Calculated properties

## barium praseodymium manganese sulfide BaPr₂MnS₅ [I4/mcm, #140]
r2SCAN shifted to the HSE06 gap results
refractive index at 589 nm (across c): 2.76
refractive index at 589 nm (along c): 2.80

## huntite-type thulium aluminum borate
r2SCAN shifted to the HSE06 gap results
remark: 4f levels left out
onset of direct absorption at 1 per μm: 7.71 eV
calculated onset above band gap: 0.08 eV
onset of direct absorption at 10 per μm: 8.35 eV
direct absorption at 589 nm: 0.00 per μm
efficiency of an ideal solar cell 0.5 μm thick by direct absorption: 0.0 %

## RhCu₇ intermetallic [Fm3̄m, #225]
r²SCAN results
reflectance (450 nm): 64 %
reflectance (550 nm): 70 %
reflectance (633 nm): 71 %
reflectance (650 nm): 70 %

## Tl3Sc2PuS6 [C2/m]
r²SCAN results
largest spin moment within a sphere: 4.69 μB